Calculated properties

AgAu4Al [P-6m2]; DFT-PBEsol; D(E) averaged from about 0.2 eV below to about 0.2 eV above EF: 0.283 states/eV per atom
monoclinic Ge₂PdPt₃Si₂ [#6], +1.6% [100] uniaxial strain, lateral dimensions fixed; DFT-r2SCAN; D(E) averaged from about 0.2 eV below to about 0.2 eV above EF: 0.241 states/eV per atom; strain energy: 2.833 meV atom⁻¹; uniaxial stress σ (positive in tension): 3.706 GPa
rhombohedral MoN₂Zr [#166], +3.6% shear, axes [112̄0] and [0001]; DFT-PBEsol; D(E) averaged from about 0.2 eV below to about 0.2 eV above EF: 0.551 states/eV per atom; average electron speed at the Fermi level: 4.730 10⁵ m/s
NaCl-type PSc; DFT-r2SCAN; D(E) averaged from about 0.2 eV below to about 0.2 eV above EF: 0.103 states/eV per atom
monoclinic CoGe₂Ni₃Si₂ [#6]; SCAN; D(E) averaged from about 0.2 eV below to about 0.2 eV above EF: 0.281 states/eV per atom
monoclinic BiGePd₂ [#8], under an applied pressure of 7.5 GPa; revTPSS; D(E) averaged from about 0.2 eV below to about 0.2 eV above EF: 0.324 states/eV per atom
epsilon-NTi₂, (001)-plane biaxial strain: -0.8%; DFT-PBE; D(E) averaged from about 0.2 eV below to about 0.2 eV above EF: 0.498 states/eV per atom; strain energy: 2.621 meV atom⁻¹; half-trace of the in-plane stress tensor (compression negative): -3.649 GPa
WMoN2 [P3m1], +1.5% biaxial strain in the (0001) plane, other dimensions held; vdW-DF-cx; D(E) averaged from about 0.2 eV below to about 0.2 eV above EF: 0.345 states/eV per atom
TaSn2S3Se3 [P3m1], at 0.5 GPa; PBE+D3(BJ); D(E) averaged from about 0.2 eV below to about 0.2 eV above EF: 0.240 states/eV per atom
HfNbCN [R3m], +1.5% uniaxial strain along [1-100]; DFT-r2SCAN; D(E) averaged from about 0.2 eV below to about 0.2 eV above EF: 0.329 states/eV per atom; average electron speed at the Fermi level: 6.707 10⁵ m/s; strain energy: 3.466 meV atom⁻¹; uniaxial stress σ (positive in tension): 6.583 GPa
monoclinic GeNiSiTi [#6]; DFT-PBE; D(E) averaged from about 0.2 eV below to about 0.2 eV above EF: 0.628 states/eV per atom
trigonal SeTe₃VW [#156], in the WMoSeTe₃ lattice; optB88-vdW (remark: doubtful); D(E) averaged from about 0.2 eV below to about 0.2 eV above EF: 0.247 states/eV per atom; spin polarisation in the vicinity of the Fermi level: -43.48 %